DFT results

1. NbFeSb half-Heusler, neutral antimony vacancy (V_Sb), supercell size: 24 atoms, reference: pure elements: PET-OMat-S (machine-learned potential) formation enthalpy 4.95 eV
2. GaAl5N4As2 [P3m1], neutral As vacancy (site 1 of 2), 36-atom cell, from the pure elements: PBE+D3(BJ) (remark: doubtful: it includes the strain energy of another functional's geometry) formation enthalpy -0.08 eV
3. As2 Ga3 P1 [P3m1], neutral gallium vacancy (V_Ga) (next to 1 As and 3 P), biaxially strained by +0.5% in the (0001) plane ({111} in cubic notation), cell of 24 atoms, elemental reference states: DFT-r2SCAN (remark: doubtful: it includes the strain energy of another functional's geometry) formation enthalpy 4.40 eV
4. Al3 As2 Ga4 In1 Sb6 [Pm], neutral antimony vacancy (V_Sb) (site 6 of 6), supercell size: 32 atoms, reference: pure elements: SevenNet-0 (machine-learned potential) formation enthalpy 2.22 eV
5. C2 Mo1 Si1 [P6_3mc], neutral molybdenum vacancy (V_Mo), supercell size: 32 atoms, reference: pure elements: PET-OMat-S (machine-learned potential) formation enthalpy 2.45 eV
6. Li2 Nb1 O6 Ta1 [R3], neutral native lithium interstitial (Li_i), supercell size: 40 atoms, reference: pure elements: DFT-PBEsol formation enthalpy -0.57 eV
7. Ge1 Ti1 Y1 [P4/nmm], neutral antisite yttrium on the titanium sublattice (Y_Ti), supercell size: 24 atoms, reference: pure elements: PET-OMat-S (machine-learned potential) formation enthalpy 0.81 eV
8. LuH2 [I4/mmm], neutral H vacancy, under -2% of biaxial strain in the (001) plane, 24-atom cell, H-rich: DFT-PBEsol formation enthalpy 1.45 eV
9. S2 Se2 Sn1 Zr1 [P3m1], neutral antisite zirconium on the tin sublattice (Zr_Sn), supercell size: 24 atoms, reference: pure elements: PBE+D3(BJ) formation enthalpy -2.64 eV
10. α-PbO2-type SnO2 [Pbcn], neutral tin vacancy (V_Sn), O-rich limit, 48-atom supercell: MACE-MPA-0 (machine-learned potential) formation enthalpy 5.18 eV
11. Ag1 In1 Ti2 [P4mm], neutral antisite silver on the indium sublattice (Ag_In), supercell size: 32 atoms, reference: pure elements: DFT (LDA) formation enthalpy -0.35 eV
12. ordered Ge0.5Si0.5O2 [C222_1], neutral oxygen vacancy (V_O) (site 1 of 2), supercell size: 24 atoms, reference: pure elements: vdW-DF-C09 (remark: doubtful: it includes the strain energy of another functional's geometry) formation enthalpy 4.03 eV
13. ordered Mg0.5Zn0.5O [P3m1], neutral zinc vacancy (V_Zn), supercell size: 36 atoms, reference: pure elements: SevenNet-0+D3(BJ) (machine-learned potential) formation enthalpy 5.55 eV
14. Mg2 O3 Zn1 [C2/m], neutral antisite zinc on the magnesium sublattice (Zn_Mg), biaxially strained by -1% in the (11-20) plane ({110} in cubic notation), cell of 24 atoms, elemental reference states: MACE-MPA-0 (machine-learned potential) formation enthalpy 2.80 eV
15. C4 Mo1 Ta2 W1 [Amm2], neutral carbon vacancy (V_C) (next to 2 Mo, 3 Ta and 1 W), supercell size: 24 atoms, reference: pure elements: DFT-PBEsol formation enthalpy 1.42 eV
16. Cl3 Cs2 F3 Tl2 [R3m], neutral thallium vacancy (V_Tl) (site 2 of 2), supercell size: 30 atoms, reference: pure elements: SevenNet-l3i5 (machine-learned potential) formation enthalpy 2.75 eV
17. MgGaAlO4 [Imma], neutral Al-on-Mg antisite, 28-atom cell, from the pure elements: MACE-MPA-0 (machine-learned potential) formation enthalpy 0.63 eV
18. In2 N4 Sc1 Y1 [P4/mmm], neutral antisite yttrium on the scandium sublattice (Y_Sc), supercell size: 32 atoms, reference: pure elements: PET-OMAD-S (machine-learned potential) formation enthalpy 0.24 eV
19. N2 Na1 Ta1 [R-3m], neutral nitrogen vacancy (V_N), supercell size: 28 atoms, reference: pure elements: MS2 (remark: doubtful: it includes the strain energy of another functional's geometry) formation enthalpy 2.94 eV
20. Pb2STe [R-3m], neutral Li interstitial, 28-atom cell, from the pure elements: DFT (LDA) (remark: doubtful: it includes the strain energy of another functional's geometry) formation enthalpy -0.40 eV
21. ordered Cu2Sb0.5As0.5 [P4mm], neutral copper vacancy (V_Cu) (next to 1 As, 4 Cu and 4 Sb), supercell size: 24 atoms, reference: pure elements: AM05 (remark: doubtful: it includes the strain energy of another functional's geometry) formation enthalpy 0.21 eV
22. K2 Nb1 O6 Ta1 [Pm], neutral oxygen vacancy (V_O) (site 1 of 5), supercell size: 30 atoms, reference: pure elements: BLYP (remark: doubtful: it includes the strain energy of another functional's geometry) formation enthalpy 5.81 eV
23. Li2Mg [Cmcm], neutral Mg vacancy, 36-atom cell, Li-rich: PET-OMat-S (machine-learned potential) formation enthalpy 0.47 eV
24. filled skutterudite LaOs4As12, neutral antisite osmium on the arsenic sublattice (Os_As), supercell size: 34 atoms, reference: pure elements: MACE-MPA-0 (machine-learned potential) formation enthalpy 2.85 eV